Q: What does HISS give for a Ga vacancy near the interface of SiO2 on the polar faces of Al0.25Ga0.75N (interface 2: N-polar Al0.25Ga0.75N(000-1) against SiO2, site 1.2 Å into Al0.25Ga0.75N with 4 N neighbours) (remark: one site in one model; a metastable level in HSE06; the defect moves or rebonds away from this site; includes a wider rearrangement of the stack; not converged with the cell's size; the same calculation in HSE06 missed its lab check)?
A: The transition level above valence band of Al0.25Ga0.75N (+2/-1) is 2.31 eV and the transition level above valence band of Al0.25Ga0.75N (0/-1) is 2.25 eV.

Task: estimate the hybrid DFT (HSE06) result for an N vacancy near the interface of Si3N4 on the polar faces of Al0.25Ga0.75N (3.9 Å into the Al0.25Ga0.75N from interface 1, the metal face, (0001), of Al0.25Ga0.75N against Si3N4, site bonded to 4 Ga) (remark: one site in one model; this method missed its lab check).
Answer: transition level above valence band of Al0.25Ga0.75N (+3/+1) 0.64 eV, transition level below conduction band of Al0.25Ga0.75N (+3/+1) 3.08 eV, transition level above valence band of amorphous Si3N4 (+3/+1) -0.16 eV, transition level below conduction band of amorphous Si3N4 (+3/+1) 4.60 eV, transition level above valence band of Al0.25Ga0.75N (+1/0) 3.02 eV and transition level below conduction band of Al0.25Ga0.75N (+1/0) 0.70 eV

Q: What does TASK give for an O interstitial near where Al2O3 meets the (0001) face of Al0.25Ga0.75N (3.8 Å on the Al2O3 side of interface 1 (Ga-face Al0.25Ga0.75N(0001)/a-Al2O3), bonded to 2 Al + 1 O at charge 0 and to 3 Al at charge -2) (remark: one site in one model; a metastable level in HSE06; the same calculation in HSE06 missed its lab check)?
A: The transition level above valence band of Al0.25Ga0.75N (0/-1) is 0.85 eV and the transition level above valence band of Al0.25Ga0.75N (-1/-2) is 0.85 eV.